## KSiH3 (silylpotassium) (space group P21/m, No. 11)
LDA results
Debye temperature from elastic wave velocities: 358.5 K

## TaFeCoPb (space group F-43m)
PBEsol results
Debye temperature from elastic wave velocities: 299.4 K

## YZn2Al (space group Amm2, No. 38)
PBEsol results
Debye temperature from elastic wave velocities: 393.5 K

## Ba2AgP (space group R-3m, No. 166)
r2SCAN results
Debye temperature from elastic wave velocities: 166.9 K

## Cs2KBr3 (space group P-3m1, No. 164)
PBEsol results
Debye temperature from elastic wave velocities: 126.3 K

## Zr2MoAu (space group Fm-3m)
PBEsol results
Debye temperature from elastic wave velocities: 281.4 K

## YNiP2 (space group I-4m2, No. 119)
PBEsol results
Debye temperature from elastic wave velocities: 522.1 K

## Ba4Ir2Pt2C3N (space group Fmmm, No. 69)
PBEsol results
Debye temperature from elastic wave velocities: 256.3 K

## MgCdHg2S4 (space group P3m1, No. 156)
PBEsol results
Debye temperature from elastic wave velocities: 197.0 K

## Sr4Li3AgAs4 (space group Imm2, No. 44)
PET-MAD-S 1.6 (machine-learned potential) results
Debye temperature from elastic wave velocities: 319.8 K

## YZrZn2 (space group P4/mmm)
PBEsol results
Debye temperature from elastic wave velocities: 294.0 K

## PdAg2Ga (space group Fmmm, No. 69)
PET-OMat-S (machine-learned potential) results
Debye temperature from elastic wave velocities: 193.6 K

## HgZn5Te6 (space group P3m1, No. 156)
PBEsol results
Debye temperature from elastic wave velocities: 202.4 K

## In5AlN3As3 (space group P3m1, No. 156)
PBEsol results
Debye temperature from elastic wave velocities: 282.7 K

## Ag2InBiCl6 (space group R3, No. 146)
PBEsol results
Debye temperature from elastic wave velocities: 103.8 K

## KGaO2 (space group I-42d)
PBEsol results
Debye temperature from elastic wave velocities: 366.7 K